DFT results

We ran PBEsol on L12 LuAl3 (space group #221) (+2% biaxial strain in the (001) plane) and found that its theoretical density is 5.714 g/cc, its mean nearest-neighbour (NN) spacing is 2.959 Å, its minimum first-shell coordination distance d_min of Lu is 2.959 Å, its longest Lu–neighbour distance in the first coordination sphere is 3.004 Å and its out-of-plane strain ε⊥ for the (001) orientation is -1.040 %.
When HfTiS4 (space group P-3m1) is calculated with PBE+D3(BJ) (remark: doubtful: the gap is so narrow that the bands may be crossed or inverted), the theoretical Eg^dir is 0.354 eV.
We ran PBEsol on KAl2Ga (space group #216) (remark: doubtful) and found that its isotropic Poisson ratio (VRH) is 0.440, its transverse elastic wave velocity in the polycrystal is 1.239 km s⁻¹ and its Debye temperature from elastic wave velocities is 151.3 K.
We ran SevenNet-0 (machine-learned potential) on Sc3In2N5 (space group I4/mmm) (+1.5% uniaxial strain along [001]) and found that its average volume per atom is 12.2 Å³ per atom.
When NaAg4Cl5 (space group #12) is calculated with PBE, the formation energy per atom is -0.72 eV atom⁻¹.
We ran PET-MAD-S 1.6 (machine-learned potential) on Ta2O5 (space group #65) (+4.5% biaxial strain in the (001) plane) and found that its strain energy is 84.75 meV/atom and its mean in-plane stress σ∥ (positive = tensile) is 19.99 GPa.
We ran PBE+U on RbK2Mn3F9 (space group P63/mmc) and found that its lattice parameter a is 6.110 Å and its cell length c is 15.11 Å.
When NiSi2 (space group #225) (+2.4% biaxial strain in the (001) plane) is calculated with PBEsol, the DOS near EF (about ±0.2 eV) is 0.305 states/eV per atom and the average vF is 6.781 10⁵ m/s.
We ran HSE06+D4 on Cu3PS2Se2 (space group #5) (+4.5% shear strain between [100] and [010]) and found that its theoretical energy gap is 1.28 eV.
When TaSiC2 (space group #186) is calculated with PBE, the N(EF) is 0.351 states/eV per atom.
When LiSe2NbO7 (space group #63) is calculated with PBE+D3(BJ) (remark: doubtful), the average electron effective mass is 1.28 m_0.
We ran PBEsol on Pd2GeSi (space group P21/m) (+2.25% biaxial strain in the (010) plane) and found that its average volume per atom is 15.3 Å³ per atom.
We ran PBE on Ir2GeSi (space group P21) (-1.5% biaxial strain in the (001) plane) and found that its strain energy is 5.969 meV/atom and its mean in-plane stress σ∥ (positive = tensile) is -4.373 GPa.
We ran PBEsol on ordered GeTe0.25Se0.75 (space group #160) (+2.4% uniaxial strain along [0001]) and found that its longitudinal stress in uniaxial tension (+) or compression (−) is 0.988 GPa.
We ran PBEsol on GdRu4Ga8 (space group #139) and found that its average volume per atom is 15.5 Å³ per atom.
When TiO2 (space group #154) (+1.6% biaxial strain in the (0001) plane) is calculated with PET-OMAD-S (machine-learned potential), the minimum optical phonon frequency ω_min at the Γ point (imaginary modes negative) is 69.31 cm^-1.
When MgCuP (space group Pnma) is calculated with PBEsol, the average volume per atom is 14.5 Å³ per atom.
When ordered Hg0.5Zn0.5S (space group #156) is calculated with PBE+D3(BJ), the average electron effective mass is 0.08 m_0.
When L12 Ni3Si is calculated with MS2, the average volume per atom is 10.3 Å³ per atom.
When TiMoTe4 (space group #11) (-1.5% biaxial strain in the (001) plane) is calculated with PBE+D3(BJ), the lattice parameter a is 6.256 Å, the b is 3.478 Å, the cell length c is 13.68 Å, the theoretical density is 7.370 g/cc, the mean nearest-neighbour (NN) spacing is 2.722 Å and the minimum first-shell coordination distance d_min of Te is 2.684 Å.
We ran LDA on gamma-InSe (space group #160) and found that its Hill-averaged shear modulus GH is 15.60 GPa and its Young's modulus E in the Hill approximation is 39.76 GPa.
When Hf3Nb4C3N4 (space group #8) (+1% uniaxial strain along [010]) is calculated with LDA, the DOS near EF (about ±0.4 eV) is 0.335 states/eV per atom.
We ran MACE-MPA-0 (machine-learned potential) on α-quartz SiO2 (space group P3221) and found that its relative energy E_rel (reference: Fddd structure) is -7.77 meV/atom.
When ordered PbS0.5Se0.5 (space group #166) (+1% biaxial strain in the (0001) plane) is calculated with PET-MAD-S 1.6 (machine-learned potential) (remark: without LO-TO splitting), the ω_max(Γ) is 187 cm^-1.